| formula | symmetry | case | lab value | theory | remark | result |
|---|---|---|---|---|---|---|
| Li7Ge2 (lithium germanide) | Cmmm | mobile electrons | - | HSE06 with spin–orbit coupling | - | thermoelectric power at 300 K and a carrier density of 1e+18 cm⁻³ -3 μV K⁻¹; thermoelectric power at 300 K and a carrier density of 1e+19 cm⁻³ -3 μV K⁻¹; thermoelectric power at 300 K and a carrier density of 1e+20 cm⁻³ -3 μV K⁻¹; thermoelectric power at 300 K and a carrier density of 1e+21 cm⁻³ -1 μV K⁻¹ |
| Ge(BF4)2 | C2 | - | - | r2SCAN+rVV10 and r2SCAN | signs depend on the cell's orientation | piezoelectric constant e14 -0.20 C/m²; piezoelectric constant e16 0.60 C/m²; piezoelectric constant e21 0.34 C/m²; piezoelectric constant e22 0.10 C/m²; piezoelectric constant e23 0.38 C/m²; piezoelectric constant e25 0.00 C/m² |
| CdInSbTe | R3m | - | - | r2SCAN+rVV10 | - | percent change in lattice parameter a per 1% change in volume 0.34; Δc/c_0 in percent at a ΔV/V_0 of 1% 0.32 |
| BaPdPtO6 (barium palladium platinum oxide) | P312 | - | - | DFT (r2SCAN) | - | mean onsite force constant of the barium atoms 69 N/m; mean onsite force constant of the palladium atoms 570 N/m; mean onsite force constant of the platinum atoms 711 N/m; mean onsite force constant of the oxygen atoms 207 N/m |
| MnSnS3 | Pnma | at 300 K | - | r2SCAN+rVV10 | - | phonon frequency at which cumulative κ_lat reaches 50% of the total 69 cm^-1; phonon frequency at which cumulative κ_lat reaches 90% of the total 180 cm^-1 |
| Ag2Ga2TeSe3 | C2 | at 300 K | - | r2SCAN+rVV10 | - | lattice thermal conductivity along the a axis within a single 100 nm grain 0.56 W/(m·K); b-axis κ_ph within one 100 nm crystallite 0.57 W/(m·K); grain-interior phonon thermal conductivity parallel to c at 100 nm grain size 0.61 W/(m·K) |
| LiTaO3 (lithium tantalum oxide) | Cmcm | - | LiTaO3 (R3c): electronic permittivity 4.75 (single crystal, at 500 nm, along c, square of index near 500 nm, not long-wavelength limit), refractive index 2.1834 (single crystal, at 600 nm), size of the birefringence 0.006 (single crystal, at 589 nm) | DFT (r2SCAN) | has imaginary modes | electronic dielectric constant 4.91; RI 2.21; birefringence Δn 0.039; below-bandgap Fresnel reflectance 0.143; electronic dipole polarizability 7.31 Å³ per formula unit; maximum polar-mode LO frequency ω_LO 875 cm^-1 |
| MgZn2O3 (magnesium zinc oxide) | Imm2 | - | - | DFT (r2SCAN) | - | maximum TSM electromechanical coupling k² 11.9 %; highest transverse thin-film piezoelectric coefficient e_31,f 0.83 C/m²; energy-harvesting figure of merit FOM_max 9.8 GPa |